Calculated properties

r2SCAN predicts that a (211)-oriented surface of NdPd3Se4 in Pm-3n, no. 223 has a work function Φ of 4.90 eV.
r2SCAN gives the (11$\bar{2}$0) hexagonal LaMg$_3$Ga$_2$ surface in #191 a work function Φ of 3.53 eV.
r2SCAN predicts that the (101) tetragonal NiZnAl$_4$ surface in #141 (no spin) has a work function Φ of 4.41 eV.
r2SCAN gives the (110) cubic Mn$_3$SnH surface in #221 a work function Φ of 4.03 eV.
r2SCAN predicts that the (0001) hexagonal V$_3$GeC$_2$ surface in #194 has a work function Φ of 5.02 eV.
r2SCAN gives the (110) cubic La$_3$ZrPd$_{12}$ surface in #229 a work function Φ of 2.97 eV.
r2SCAN gives the (110) cubic PtAg$_3$ surface in #221 a work function Φ of 4.60 eV.
r2SCAN predicts that the (11-26) surface of Mn3CrSe6 in R-3 has a work function Φ of 5.18 eV.